DFT results

formula & space group & method & remark & result \\
\hline
SrTi2O5 & Cmcm & HSE06 & - & calculated least direct gap 3.93 eV; calculated band gap with spin-orbit coupling 3.92 eV \\
Ca$_3$Cu$_2$Sn$_2$P$_4$ & P$\bar{3}$m1 & HSE06 & - & calculated least direct gap 0.94 eV; calculated band gap with spin-orbit coupling 0.23 eV; calculated least direct gap with spin-orbit coupling 0.92 eV \\
GaPO2S2 & C2 & HSE06 & - & calculated least direct gap 4.45 eV; calculated band gap with spin-orbit coupling 4.23 eV \\
KTlSiF$_6$ & P312 & HSE06 & - & calculated least direct gap 6.74 eV; calculated band gap with spin-orbit coupling 6.42 eV; calculated least direct gap with spin-orbit coupling 6.42 eV \\
Rb$_2$LiDyBr$_6$ & Fm$\bar{3}$m & r²SCAN+rVV10 & 4f levels left out & calculated least direct gap 4.65 eV \\
Ac2H2SeS & P-3m1 & r2SCAN & - & calculated least direct gap 3.01 eV; calculated band gap with spin-orbit coupling 2.85 eV \\
PtPuBr$_6$ & C2/m & HSE06 & - & calculated least direct gap 1.18 eV \\
CaRuF$_6$ & C2/m & HSE06 & - & calculated least direct gap 2.65 eV \\
SrCO3 & C2/m & HSE06 & - & calculated least direct gap 6.27 eV; calculated band gap with spin-orbit coupling 6.20 eV \\
beta-RbNdMo$_2$O$_8$ & - & HSE06 & 4f levels left out & calculated least direct gap 5.13 eV \\
Cs$_3$Sc$_3$ZrTe$_8$ & R$\bar{3}$m & r²SCAN+rVV10 & - & calculated least direct gap 0.65 eV; calculated band gap with spin-orbit coupling 0.35 eV \\
Ca2MnTaO6 & P21/m & HSE06 & - & calculated least direct gap 2.47 eV; calculated band gap with spin-orbit coupling 2.45 eV \\
KCaCoCl5 & C2/c & HSE06 & - & calculated least direct gap 4.86 eV \\
Hf$_3$GeO$_8$ & I$\bar{4}$2m & GW (G0W0@r²SCAN) & - & calculated least direct gap 7.13 eV; quasiparticle weight at valence top 0.78; quasiparticle weight at conduction bottom 0.83; calculated band gap with spin-orbit coupling 6.90 eV; calculated least direct gap with spin-orbit coupling 7.04 eV \\
huntite-type YFe$_3$(BO$_3$)$_4$ & R32 & r²SCAN+U & - & calculated least direct gap 2.69 eV \\
LiPN2 & P43212 & r2SCAN & - & calculated least direct gap 5.07 eV \\
Zn$_3$SbBr$_3$ & Pm & HSE06 & - & calculated least direct gap 1.54 eV; calculated band gap with spin-orbit coupling 1.51 eV; calculated least direct gap with spin-orbit coupling 1.51 eV \\
AmI$_4$ & P$\bar{1}$ & HSE06 & - & calculated least direct gap 1.34 eV \\
AuGaS$_2$ & Fdd2 & HSE06 & - & calculated least direct gap 2.99 eV; calculated band gap with spin-orbit coupling 2.52 eV; calculated least direct gap with spin-orbit coupling 2.97 eV \\
RbCaAlS$_3$ & Cmcm & HSE06 & - & calculated least direct gap 3.62 eV; calculated band gap with spin-orbit coupling 3.62 eV \\
NpAsSe & P2$_1$/m & HSE06 & - & calculated least direct gap 0.62 eV \\
Bi$_6$MnTe$_{10}$ & R$\bar{3}$m & r²SCAN+rVV10 & - & calculated least direct gap 0.77 eV; calculated band gap with spin-orbit coupling 0.05 eV \\
beta-ZnC$_2$O$_4$ & - & HSE06 & - & calculated least direct gap 5.18 eV; calculated band gap with spin-orbit coupling 5.17 eV \\
Na$_2$SrNpCl$_8$ & P2/m & HSE06 & - & calculated least direct gap 2.97 eV \\